First-principles data

In–P bond cleavage in In(OH)2(H2O)-PH2 (a cluster model of InP) by OH⁻ in aqueous solution, no additional explicit H2O molecules, 1 mol/L etchant, hydrolytic route by B3LYP-D4/C-PCM (remark: this method missed its lab check; the metal has fewer neighbors than in many solids, so may react far more easily than its film; the metal may hold too few waters; with so few waters the barrier may be far off; ωB97M-V's barriers on metals are below measured ones) => Gibbs free energy increase at 25 °C between the two points that define the ωB97M-V barrier 121.2 kJ mol⁻¹
a Si vacancy near the interface of ZrO2/SiO2 on Si(001), 7.2 Å into the Si from interface 1, the upper (001) face of Si against SiO2, at a site bonded to 4 Si by TASK (remark: one site in one model; shallow levels aren't counted; a nearby site is lower; a lower state of another sort isn't counted; the defect moves or rebonds away from this site) => ground-state charge state in the p-type limit (EF at the Si VBM) 1 e, charge state of lowest formation energy at the Si conduction band minimum -2 e
gallium interstitial close to the amorphous Al2O3/amorphous InGaZn4O7 interface, in a-InGaZn4O7, 1.0 Å from interface 1, nearest neighbours 5 O (q = +3) and 3 O + 1 Zn (q = +1) by HSE06 (remark: one site in one model; one charge is only metastable; includes a wider rearrangement of the stack; the defect moves or rebonds away from this site; this method missed its lab check; includes rebonding) => unrelaxed trap level (+2 → +3, initial-state geometry) above the valence band top of amorphous InGaZn4O7 0.34 eV, relaxation energy after the vertical transition from charge +2 to +3 3.44 eV, ΔQ (+3/+2) 14.4 amu^½ Å
one Y atom on free-standing monolayer 1H-MoSe2 with a vacancy of one Mo and three of its Se neighbours (cut from the upper face) by HSE06+rVV10 on r2SCAN+rVV10 geometries (remark: not checked against measurements; assumes that the spin changes freely; leaving the opening costs more) => Ea for penetration of the sheet from above, from the landing site 0.63 eV, bottom-to-top penetration barrier (Eb) from the as-landed adsorbed state 0.35 eV, permeation barrier across the sheet, referenced to the lowest-energy site 0.50 eV
Ni(cyclo[C(CHCH3)CHCHCHCH])(EtCp) adsorbed on Ni/Si-terminated NiSi(010) (axes b < a < c) by RPBE//rev-vdW-DF2 (remark: the same calculation in rev-vdW-DF2 missed its lab check; an adsorbate's ring lies on the surface, and has nearly left its metal; may include a sideways shift of the top layer, which this method favours) => formation energy, ΔE_form, using solid Ni, CH4 gas and H2 gas as references 16.48 eV
h-BN (space group P63/mmc), B on N's site next to interstitial H, at the measured lattice, charge 0, spin 1/2, about Cs symmetry, nucleus: H with 2 B at 1.24 to 1.38 Å, part of the defect, 1.24 Å from the atom with the most spin by HSE06 => ¹H principal hyperfine coupling constant (smallest in magnitude) 14.4 MHz, ¹H A-tensor principal component of second-largest magnitude 38.1 MHz, largest-magnitude principal value of the ¹H hyperfine tensor 51.4 MHz
alpha-gallium mononitride, substitutional Cd impurity at the Ga site neighboring the Li interstitial, most stable geometry for each charge state by HSEsol (remark: not checked against measurements) => lowest eigenvalue of the elastic dipole tensor in charge state 0 (positive for lattice expansion) 15.0 eV, middle principal value of the elastic dipole tensor Pij at q = 0 (positive = expands the crystal) 15.8 eV, maximum eigenvalue of the elastic dipole tensor Pij for q = 0 (positive = expansive) 16.3 eV
m-hafnium(IV) oxide, substitutional Nb impurity at the Hf site neighboring the F interstitial, charge +1, spin 1/2, about C1 symmetry, nucleus: Hf with 7 O at 2.06 to 2.22 Å, 2.18 Å from the atom with the most spin by DD-PBE0 on HSE06 geometries => Voronoi spin population of the atom -0.014 electrons
gaseous Ga(OEt), name: ethoxogallium by G0W0@ωB97X-D3(BJ)//ωB97X-D3(BJ) (remark: not checked against measurements) => IE of occupied level 2, numbered from the top with degenerate levels merged 10.1 eV, IE of occupied level 3, numbered from the top with degenerate levels merged 10.8 eV, IE of occupied level 4, numbered from the top with degenerate levels merged 13.4 eV, IE of occupied level 5, numbered from the top with degenerate levels merged 14.7 eV, IE of occupied level 6, numbered from the top with degenerate levels merged 15.7 eV, IE of occupied level 7, numbered from the top with degenerate levels merged 16.0 eV
GeH(GeH3)2-GeH3 germanium cluster model with its Ge-Ge bond oxidized by H2O2 and F⁻ in aqueous solution, concerted oxidation pathway, 3 extra explicit waters, 1 mol L⁻¹ pre-associated etchant by ωB97M-V/SMD//B3LYP-D4 (remark: this method missed its lab check; ωB97M-V's barriers for Ge and SiGe are far above those from measured etch rates) => gas-phase electronic contribution to ΔG‡ at 25 °C 47.6 kJ mol⁻¹, implicit solvation term in ΔG‡ (25 °C) 66.1 kJ mol⁻¹, zero-point component ΔE_ZPE of the Gibbs activation energy at 25 °C -4.0 kJ mol⁻¹, thermal enthalpy contribution to ΔG‡ at 25 °C 0.6 kJ mol⁻¹, contribution of the entropy of activation to ΔG‡ at 25 °C (−TΔS‡) 53.7 kJ mol⁻¹
InGaZnO4 (amorphous, surface OH: 6.9 nm⁻²), band of the Ga-O stretch of O bonded to Ga, Hf, In and Zn (mixed with the Zn-O stretch of O bonded to Ga, Hf, In and Zn; one mode per cell) at the reacting site after the step O-HfCl3* + H2O → O-HfCl2(OH)* + HCl (earlier: HfCl4 binds at O-H and loses Cl as HCl), cell area 1.2 nm² by rev-vdW-DF2 (remark: such values missed their lab check in r2SCAN+rVV10; one small patch, and a learned potential made the glass; other bonds also changed, which the equation doesn't show; the product may have lower forms) => wave number (harmonic) 584 cm⁻¹
beta-gallium sesquioxide, substitutional In impurity at the Ga site neighboring a substitutional Mg impurity at the Ga site, charge +1, spin 1, on the Ga site with 6 O at a mean 2.00 Å and the Ga site with 6 O at a mean 2.00 Å, about C1 symmetry, nucleus: O with 2 Ga at 1.91 to 2.10 Å and 1 Mg at 2.12 Å, 3.17 Å from the atom with the most spin by HSE06 => PAW-sphere p spin population of the atom 0.695 electrons
adsorbate-free Ir(111) surface, ordered monolayer of the phosphonic acid C8H19O3P (R-PO(OH)2 → RPO3* + H2, R = octyl), 2-molecule cell, 4.49 molecules/nm² by rev-vdW-DF2 (remark: not checked against measurements; a thicker slab probably binds a little more strongly) => monolayer formation energy per molecule from the uncoated substrate and the vapor (negative values favorable) -1.51 eV, areal reaction energy ΔE/A (uncoated surface and gas as reference, ΔE < 0 favorable) -6.8 eV/nm²
clean (100) surface of germanium with p(2×2) ordering of buckled dimers, Pt atom (in C8H13Pt; bonded to 7 C, and to Ge of the surface) of reacted Pt(MeCp)Me3 (split into C8H13Pt (on Ge) and CH3 (on Ge)), surface coverage 0.78 nm⁻² by HSE06 ΔSCF on r2SCAN+rVV10 geometries (remark: not checked against measurements; other products may be lower; less sure for a transition metal in a compound) => core-level Pt 4f7/2 binding-energy shift (relative to Pt bonded to 8 C in gaseous Pt(MeCp)Me3) -0.99 eV
[Mg(C4H3O6)(H2O)4]− in water, octahedral, singlet, ligand bound by 1 alcohol O and 1 alcohol OH, protonated at coordinated alcohol O; ligand, in any protonation state: L-tartrate by B3LYP-D4/C-PCM with no outer waters => Mg–ligand alcohol O bond length 1.986 Å, bond length between Mg and the ligand's alcohol OH 2.160 Å, shortest Mg–Ow bond distance 2.085 Å, longest Mg–OH2 bond length 2.115 Å
the reaction Ni(EtCp)2(g) + Al(CH3)3(g) → NiAl(s) + 2 cyclo[C(CHCH3)CHCHCHCH](g) + 3/2 C2H4(g) + 5/2 H2(g) by RPBE//rev-vdW-DF2 (remark: this method missed its lab check, putting depositions too far uphill) => ΔEel for the reaction 1.32 eV, thermodynamic driving force as ΔG of reaction at 200 °C, each gas at 1 bar -1.53 eV, thermodynamic driving force as ΔG of reaction at 300 °C, each gas at 1 bar -2.01 eV, thermodynamic driving force as ΔG of reaction at 400 °C, each gas at 1 bar -2.50 eV
Sn-O bond breaking in Sn(OH)3-OIn(OH)2(H2O) by aqueous HF, as a cluster model of an oxide of In, Ga, Zn or Sn (IGZO, ITO and the like), with 3 extra explicit water molecules and 1 M etchant, route where the new group first attaches to the metal by LC-ωPBE-D3(BJ)/SMD//B3LYP-D4 (remark: this method missed its lab check; includes the metal's uptake of water; the metal may hold too few waters; forms with a further bridge, which can be much lower, were left out) => Gibbs free energy of the reactant complex relative to the separated reactants at 25 °C -96.6 kJ mol⁻¹, free energy of the Sn–F bond-forming transition state TS1 relative to the isolated reactants at 25 °C -60.3 kJ mol⁻¹, relative Gibbs energy of the post-reaction complex (25 °C, separated reactants as zero) -95.0 kJ mol⁻¹
amorphous In-Ga-Zn-O (In:Ga:Zn = 3:2:1), O atom (bonded to 4 In; 3.58 Å from the defect) at interstitial H (charge -1; as a hydroxyl; nearest metals In at 2.5 Å, In at 2.6 Å, Ga at 2.6 Å, In at 2.6 Å and In at 2.8 Å) by HSE06 on r2SCAN geometries (remark: such values missed their lab check; a learned potential made the glass; it may ionize in a larger cell; metals trap two of the electrons, and in HSE06 such forms are almost never as stable as charge +1) => ¹⁷O quadrupolar coupling constant C_Q -3.11 MHz
N on O's site near the interface of SiO2 on Si(001), 0.5 Å into the amorphous SiO2 from interface 2, at a site bonded to 2 Si by HISS (remark: one site in one model; shallow levels aren't counted) => ground-state charge state in the p-type limit (EF at the Si VBM) 0.00 e, charge state of lowest formation energy at the Si conduction band minimum -1 e
Si(100)-(2×1) with a monolayer of hydrogen (one H on every dimerized Si), reaction Si-H* + TaCl5 → Si-Cl* + TaHCl4 (ligand's swap with surface hydrogen), 1.18 nm² supercell by HSE06-D3(BJ)//r2SCAN+rVV10 (remark: its k-points omit Γ, so the gap may be too wide) => slab LUMO energy relative to vacuum after the reaction step (any gaseous product removed) -3.61 eV
HfZrO4 (space group Pc), Zn on Hf's site, net spin 1 μB at charge -1 and 0 μB at charge -2 by HSE06 (remark: one charge is never the lowest (negative U); the carrier changes its orbital on the way; the host also self-traps holes; such barriers missed their lab check, and real ones can be far lower) => activation barrier for capture of a hole at charge -2, Marcus model 0.01 eV
bare rhodium (111) substrate, band of the rock of CH3 bonded to Al and Rh (the higher in wavenumber of 2 such; one mode per cell) at the reacting site before the step Cl* + AlMe2* → AlMe2Cl (earlier: AlMe2Cl monomer dissociates at its bond to Cl), cell area 1.0 nm² by rev-vdW-DF2 (remark: such values missed their lab check in r2SCAN+rVV10) => wave number (harmonic) 708 cm⁻¹
Hf dissolved interstitially in amorphous silicon nitride SiN:H with 20% H, defect charge 0, energetically preferred site of each cell, arithmetic mean over cells by r2SCAN (remark: this method missed its lab check; the glass is a bond-switching model) => distance from Hf to its nearest neighbor 1.91 Å
amorphous In-Zn-O with In:Zn = 1:5, Zn atom (bonded to 4 O; to 5 O without the defect; 3.47 Å from the defect) at an O vacancy holding two H (charge 0; as two H on metals; the missing O was bonded to 4 Zn; nearest metals Zn at 1.9 Å, Zn at 1.9 Å, Zn at 2.3 Å, Zn at 2.4 Å and Zn at 3.1 Å) by r2SCAN (remark: such values missed their lab check; a learned potential made the glass) => C_Q(⁶⁷Zn) 33.1 MHz, quadrupolar asymmetry 0.24